Calculated properties

PBEsol run on TiHfN(010) slab in Cmmm, 3.7 Å film finished: work function φ = 3.78 eV
PBE run on molybdenum, (110)-oriented slab, about 9 Å thick, with Ti for the outermost Mo finished: D(E) averaged from about 0.2 eV below to about 0.2 eV above EF = 1.564 states/eV per atom
PBE run on BSb in F-43m, (110) surface, 7.5 Å film finished: surface energy σ = 1.19 J/m^2
PBEsol run on marcasite-type ruthenium diantimonide, neutral vacancy on the antimony sublattice, 24-atom cell finished: calculated HOMO-LUMO energy gap ΔEHL = 0.000 eV
PBEsol run on InGaN2 in P3m1, (11-20) surface, 5.0 Å film finished: EA = 4.72 eV
PBE run on Sn8Sb4Br3Cl in R-3m finished: cell volume per atom = 31.9 Å3/atom
LDA run on MoReS4 in C2/m, sheet, 2 layers finished: D(E) averaged from about 0.2 eV below to about 0.2 eV above EF = 0.451 states/eV per atom
PBEsol run on MnYAs2 in P4/nmm finished: D(E) averaged from about 0.2 eV below to about 0.2 eV above EF = 0.442 states/eV per atom, spin polarization near the Fermi level = 1.45 %, largest atomic spin magnetic moment = 1.907 Bohr magnetons
PBEsol run on TaTiGe2Si2 in C2 finished: D(E) averaged from about 0.2 eV below to about 0.2 eV above EF = 0.281 states/eV per atom
PET-OMat-S+D3(BJ) (machine-learned potential) run on Mo2S3Se in P3m1, neutral vacancy on the molybdenum sublattice (next to 3 S and 3 Se), 24-atom cell, from the pure elements finished: defect formation energy = 5.54 eV
HSE06 run on AlGaSc2O6 in R3 finished: calculated maximum bandgap in the neighbourhood of the Fermi energy = 6.643 eV, calculated HOMO-LUMO energy gap ΔEHL = 6.643 eV
PBEsol run on zinc germanium dinitride in P3m1 finished: a = 3.169 Å, lattice constant c = 5.286 Å
PBE run on Ni4Ti3 in R-3, copper atom occupying a nickel lattice site (12-fold site), 1 in 16 (remark: doubtful: the average over energy may be far from the value at the Fermi level itself, and can even change the other way) finished: D(E) averaged from about 0.4 eV below to about 0.4 eV above EF = 0.925 states/eV per atom
HSE03 run on TiSi3O8 in P2/m finished: calculated maximum bandgap in the neighbourhood of the Fermi energy = 2.564 eV, calculated HOMO-LUMO energy gap ΔEHL = 2.564 eV
PBE+D3(BJ) run on ZrSSe in P-3m1, 2D sheet, 1 layer finished: calculated bandgap energy = 0.88 eV; vs experiment: ZrSSe (P-3m1): band gap 1.46 eV (single crystal, n-type, approximate)
SevenNet-0+D3(BJ) (machine-learned potential) run on indium pyrosilicate in Fd-3m finished: E_form = -2.27 eV atom⁻¹
PBE run on CuPt-type GaInAs2(11-20) slab, 8.4 Å film finished: VBM depth below vacuum = 4.95 eV
PBEsol run on PtSSe in P3m1, P substituting for Se (site 3 of 4), 1 in 12 (remark: doubtful: it includes the strain energy of another functional's geometry) finished: energy of substitution = 0.14 eV
LDA run on SbI4 in Imma, germanium atom occupying an antimony lattice site, 1 in 6 finished: energy of substitution = 0.20 eV
PBE run on NiCoFe2(110) slab in P4/mmm, 4.1 Å film finished: work function φ = 4.73 eV
PBEsol run on Si2GeN4(010) slab in P21/m, 7.4 Å film finished: VBM depth below vacuum = 5.63 eV
PBE run on rock-salt PbSe in Fm-3m, neutral Pb vacancy, 32-atom cell, Pb-rich finished: defect formation energy = 2.45 eV
PBE run on SnSi7C8 in F-43m, neutral hydrogen interstitial, 32-atom cell, from the pure elements (remark: doubtful: it includes the strain energy of another functional's geometry) finished: defect formation energy = 2.84 eV
HSE06@PBE run on AlGaInN3 in Cm finished: calculated maximum bandgap in the neighbourhood of the Fermi energy = 2.024 eV, calculated HOMO-LUMO energy gap ΔEHL = 2.024 eV